At the transition-state theory on rev-vdW-DF2//r2SCAN+rVV10 level, H2O adsorbed on a full inhibitor layer of trimethoxy(propyl)silane (bound by Si(nPr)(OMe)3 + H* → SiC5H13O2* + CH4O; 2.0 per nm²) on a-TiO2 with a surface OH coverage of 4.1 per nm² (1.46 nm² slab cell, gas phase at 10 Pa) (remark: r2SCAN+rVV10 missed its lab check on layers' densities and losses; one patch of a glass that a learned potential made; the reference surface relaxed to a lower form) shows a log10 of the equilibrium site occupancy (fraction of sites) by the intact molecule at 250 °C, neglecting reactions of -5.3.